DFT results

With r²SCAN+U, we obtain for cobalt aluminum oxide (CoAl3O6) in #167 a bulk modulus B of 259 GPa.